1. isolated Ta adatom on Mo(100): transition-state theory on PBEsol (remark: the same calculation in r2SCAN+rVV10 missed its lab check on barriers; the search for paths was incomplete) rate per path of hopping in the easiest direction (25 °C) 2.2e-10 s⁻¹, rate per path of hopping in the easiest direction (100 °C) 6.1e-06 s⁻¹, rate per path of hopping in the easiest direction (250 °C) 0.70 s⁻¹, rate per path of hopping in the easiest direction (400 °C) 450 s⁻¹
2. the reaction Hf(N(CH3)2)3(NH)* → Hf(HN(CH3)2)(N(CH3)2)2N* on Hf/N-terminated HfN(100): rev-vdW-DF2 N-H distance in the transition state (breaking bond) 1.37 Å, N-H distance in the transition state (forming bond) 1.33 Å, magnitude of the transition state's imaginary frequency (rigid slab) 1466 cm-1, net Bader charge on the adsorbate in the transition state -1.00 e, zero-point correction to the forward barrier -0.03 eV
3. Zn$_{3}$MgSe$_{4}$ [P-43m, cubic], Re substitutional on Zn, ordered alloy, μ(Re) = 0 eV, μ(Zn) = 0 eV, with μ = 0 for each pure element: r²SCAN with HSE06 band edges (remark: an unsure finite-size correction; not checked against measurements) formation energy with Fermi level at valence band top (charge +3) 2.12 eV
4. c-BN, Mg substitutional on B next to a C substitutional on B, charge -1, spin 1/2, about C1 symmetry, nucleus: B with 4 N at 1.54 to 1.57 Å, 2.31 Å from the atom with the most spin: HSE (remark: this charge is never the stable one; in a test radical the isotropic part was over 25% off the all-electron value) principal ¹¹B hyperfine value (smallest in size) 12.4 MHz, principal ¹¹B hyperfine value (middle in size) 14.5 MHz, principal ¹¹B hyperfine value (largest in size) 17.3 MHz, core-polarization part of the isotropic ¹¹B hyperfine coupling -0.78 MHz
5. FeSi$_{2}$ [P4/mmm, tetragonal], Si randomly substituted for Fe, Mott two-current model, 6.2 in every 100 lattice sites, equivalent to 19% of Fe sites, spins initialized ferromagnetically, lattice vibrations neglected, direction-averaged: LDA + Kubo-Greenwood on PBEsol geometries (remark: spin mixing could raise it; the true value may be far higher, owing to localization; the host has few or slow carriers, so it may be off severalfold; a cell changed shape, which a film might not allow) residual resistivity 270 μΩ cm, residual resistivity per defect concentration 43 μΩ cm per % of sites
6. niobium cluster (n = 5) on a bare ZrN(100) substrate, lowest-energy flat-lying configuration: r²SCAN+rVV10 shortest Nb-Nb distance within the cluster 2.54 Å, shortest distance to a surface N atom 2.04 Å, net Bader charge on the cluster 0.15 e, net Hirshfeld spin moment on the cluster 3.4 μB, adhesion energy against the free cluster frozen in this shape (positive if bound) 16.11 eV
7. rutile SnO2 [P42/mnm], Be on Sn's site, charge -2, Be relaxed off the site, no free-carrier scattering, 1e20 defects/cm³, averaged over directions: HSE06 (partly with r²SCAN force constants) + T-matrix and Boltzmann transport (remark: the same calculation in r2SCAN missed its lab check on dopants that give free carriers; the defect's scattering is probably a little low) reduction of the lattice thermal conductivity at 300 K 40 %, added thermal resistivity at 300 K 14 m K/kW
8. sapphire (Al$_{2}$O$_{3}$), Fe at an interstitial site, overall spin moment 0 μB when the defect charge is +2, 1 μB when it is +1, metastable arrangement when it is +1: HISS (remark: the spin is unsure; a lower electronic state was found) mass-weighted displacement ΔQ between the charge states (+2/+1) 1.34 amu^½ Å, largest displacement of an atom between the charge states (+2/+1) 0.15 Å
9. Y_i in amorphous Cu$_{50}$Ta$_{50}$, optimized from starting points in the largest free-volume pockets, avg. over sites: r²SCAN (remark: a learned potential made the glass) Bader charge of Y (at the easiest hop's saddle) 1.37 e, Bader volume of Y (at the easiest hop's saddle) 14.2 Å³, magnetic moment of Y (at the easiest hop's saddle) 0 μB, distance from Y to its nearest atom (at the easiest hop's saddle) 2.57 Å
10. bond scission in CH$_{3}$CCHC* yielding CH$_{2}$CCHC* + H* on Si-terminated HfSi(210) (axes chosen so that b < c < a): r²SCAN+rVV10//rev-vdW-DF2 (remark: the same calculation in rev-vdW-DF2 missed its lab check) activation barrier from the adsorbed reactant 0.99 eV
11. gas-phase dissociative electron attachment e⁻ + NbF4(OiPr) → NbF4⁻ + OiPr: ωB97M-V//ωB97X-D3(BJ) (remark: not checked against measurements) thermochemical threshold energy at 0 K 2.29 eV
12. the aqueous cleavage of the Si-O bond of Si(CH3)(OH)2-OSiH3 (a cluster model of a low-k organosilicate) by F⁻, 1 further explicit water, etchant at 1 mol/L, associative path: DLPNO-CCSD(T)/CBS//B3LYP-D4 plus ωB97M-V/SMD solvation (remark: this method missed its lab check; with so few waters the barrier may be far off) Gibbs energy barrier at 25 °C (largest rise from the reactants or any minimum reached first) 36.7 kJ/mol, log10 of the Eyring rate per bond in s⁻¹ (25 °C, 1 mol/L of etchant) 6.4